r2SCAN+rVV10 gives SiMe4 adsorbed on hydroxylated monoclinic HfO2(001), with 7.6 bridging OH per nm² (molecular adsorption, coverage 0.95 nm⁻²) a minimum non-bonding separation of adsorbate H from surface Hf of 2.98 angstrom.